Computed values

With RPBE on r²SCAN geometries, we obtain for Ru diffusion via vacancies in tantalum carbide (TaC) (space group Fm-3m) (on the C sublattice, in a pair with one C vacancy) (remark: the same calculation in r2SCAN missed its lab check) an activation energy of diffusion at a fixed vacancy concentration of 2.40 eV.
With DD-PBE0 on HSE06 geometries, we obtain for a substitutional Al impurity complexed with a substitutional In impurity in silicon (Si) (charge -1, spin 1/2, about C3v symmetry, nucleus: Al with 3 Si at 2.39 to 2.40 Å and 1 In at 2.71 Å, part of the defect and with the most spin) (remark: the isotropic part lacks core polarization) an isotropic ²⁷Al hyperfine coupling a of 37.4 MHz and an axial ²⁷Al hyperfine coupling b (A∥ = a + 2b) of 29.8 MHz.
Calculations on the reaction Ru(tmm)(CO)3 → Ru(tmm)(CO)2* + CO (Ru(tmm)(CO)3 = tricarbonyl(trimethylenemethane)ruthenium) at a full inhibitor layer of acetic acid (bound by AcOH + OH* → C2H3O2* + H2O; 3.9 per nm²), less one molecule per cell, on amorphous Ta2O5 with 4.7 OH per nm² (1.27 nm² cell, gas at 10 Pa) with transition-state theory on optB88-vdW//r²SCAN+rVV10 (remark: not checked against measurements; from a constrained structure, not a true saddle; one patch of a glass that a learned potential made; other bonds change too; the slab has a lower form; with estimated vibrations) yield a log10 of the net rate per site in s⁻¹, ignoring competing reactions (150 °C) of -10.2, a log10 of the net rate per site in s⁻¹, ignoring competing reactions (250 °C) of -7.0 and a log10 of the net rate per site in s⁻¹, ignoring competing reactions (350 °C) of -6.0.
Calculations on Ni migration by the vacancy mechanism in Ta2N (space group P-31m) (on Ta's site, paired with a vacancy of Ta) with r²SCAN (remark: not checked against measurements; activation energies built on it missed their lab check) yield a migration barrier (within the (001) plane) of 3.27 eV and a upper bound on the migration barrier (in all three dimensions) of 3.35 eV.
Calculations on the reaction Zn* + 2 F* + en(g) → Zn vacancy + ZnF2(en)(g) (en = ethylenediamine) at a top Zn atom (originally bonded to 4 F and 1 O) on fluorinated wurtzite ZnO(10-10), with 11.9 F per nm² (1.34 nm² cell) with ωB97M-V//r²SCAN+rVV10 (remark: not checked against measurements; the surface is metastable, as it has a lower form) yield an overall reaction energy per atom removed of 1.04 eV.
With r²SCAN with spin–orbit coupling, we obtain for beta-PdZn (space group P4/mmm) (r2SCAN lattice parameters and atomic positions) a ballistic conductance per area (across the (001) plane) of 0.920 ×10¹⁵ S/m², a ballistic conductance per area (across the (100) plane) of 0.623 ×10¹⁵ S/m², a ballistic conductance per area (across the (110) plane) of 0.534 ×10¹⁵ S/m², a ballistic conductance per area (across the (101) plane) of 0.699 ×10¹⁵ S/m² and a ballistic conductance per area (across the (111) plane) of 0.661 ×10¹⁵ S/m².
With r²SCAN+rVV10 with PBEsol's Born charges and ε∞, we obtain for rutile TiO2 with 4 Ti replaced by Al and 2 oxygen vacancies in a supercell of 8 formula units (most stable of the configurations considered, sp. gr. P1, a ≤ b (ideal rutile axes), single domain at 0 K, cell fixed at its stress-free shape and volume) (remark: this method missed its lab check; the rutile cell is probably only metastable; undoped rutile TiO2 comes out much too soft) a lowest principal static permittivity of 17.7, a middle principal static permittivity of 20.5 and a highest principal static permittivity of 31.6.
Calculations on random substitution of silicon by tantalum in tantalum disilicide (TaSi2) (space group P6222) (concentration 18% on the silicon sublattice, 12.2 per 100 sites overall) with PBEsol yield a density of states at the Fermi level of 0.41 states/(eV atom).
Calculations on polar orthorhombic (Pca21) Hf0.5Zr0.5O2 with Y on 6.25% of the cation sites and compensating vacancies on 1.56% of the O sites ((001) film at +2% biaxial strain, one quasi-random Hf15Zr15Y2O63 cell, uniform polarization reversal through the tetragonal structure) with r²SCAN+rVV10 (remark: the tetragonal structure is no minimum here, so the path may pass by others) yield a mean travel of the anions relative to the cations of 0.493 Å and an effective charge of an anion over its travel of -1.87 e.
With PBEsol, we obtain for gallium-doped wurtzite Al0.75Sc0.25N (8.33% of cation sites) ((0001) film, ε_xx = ε_yy = +1%, single SQS cell (Al32Sc12Ga4N48)) (remark: the same calculation in r2SCAN+rVV10 missed its lab check) an optical permittivity perpendicular to c of 5.32 and an optical permittivity along c of 5.61.
Calculations on a substitutional Nb impurity in molybdenum (Mo) (space group Im-3m) with r²SCAN yield a relaxation volume (216-site supercell) of 2.1 Å³, a distance from the defect atom to the nearest Mo atom of 2.75 Å and a Bader charge of the Nb defect atom of 0.69 e.
With r²SCAN, we obtain for interstitial Pt in beta-silicon nitride (total magnetization (μB): 0 for q = +2, 1 for q = +1) (remark: the spin is unsure) a mass-weighted displacement ΔQ between the charge states (+2/+1) of 1.55 amu^½ Å and a largest displacement of an atom between the charge states (+2/+1) of 0.17 Å.
With transition-state theory on optB88-vdW//r²SCAN+rVV10 (no better than guessing on published processes), we obtain for the initial uptake of MoO2Cl2 after the inhibitor (dimethylamino)trimethylsilane (100 Pa; a layer with a one-molecule gap in each cell wherever it stays) on bare Mo(110) versus 4H-SiC(0001), with one OH on each top Si atom (gas-phase precursor at a pressure of 10 Pa) (remark: r2SCAN+rVV10 missed its lab check on sticking probabilities; first steps on ideal surfaces, not a film's selectivity; this approach missed its lab check on selectivity; uptake on Mo(110) may be too high; uptake on hydroxylated SiC is rough) a log10 of the uptake rate on Mo(110) over that on hydroxylated SiC (250 °C) of 8.5, a log10 of the uptake rate on Mo(110) over that on hydroxylated SiC (400 °C) of 7.9 and a log10 of the uptake rate on Mo(110) over that on hydroxylated SiC (550 °C) of 7.5.
Calculations on I replacing C in 4H-silicon carbide (site 2b, first coordination shell 4 × Si, average site–Si distance 1.88 Å) with HSE06 yield an emission width at 300 K (hole capture at charge +2) of 0.45 eV.
Calculations on a C atom (in C2F3O2; bonded to 2 O and C) of the adsorbed product of the step OH* + CF3COOH → O2CCF3* + H2O on hydroxylated α-Al2O3(0001) surface with 15.3 bridging OH groups per nm² (areal coverage of 0.73 per square nanometer) with HSE06 ΔSCF on r²SCAN+rVV10 geometries (remark: its lab check passed, but had no case like this; the product may have lower forms; less sure, as electrons probably drifted into a level that the hole pulls down) yield a core-level C 1s binding energy (from the vacuum level of the adsorbate-free surface, calibrated to one measured line) of 293.68 eV.
Calculations on an O atom (neighbours Zn at 1.93 Å (which has 4 O), In at 2.08 Å (5 O), Zn at 2.12 Å (4 O), In at 2.24 Å (6 O); 2.93 Å from the defect) at an O vacancy (charge +2; the missing O was bonded to 1 In and 3 Zn; nearest metals Zn at 2.3 Å, Zn at 2.3 Å, Zn at 2.5 Å, In at 2.5 Å and Zn at 3.0 Å) in amorphous oxide of In and Zn in the atomic ratio 1:1 with LAK on r²SCAN geometries (remark: such values missed their lab check; a learned potential made the glass) yield a quadrupole coupling C_Q of ¹⁷O of -3.22 MHz and a field-gradient asymmetry η of 0.46.